First-principles data

TaNbS4 (No. 160), 1/1 superlattice by LDA → K0 59 GPa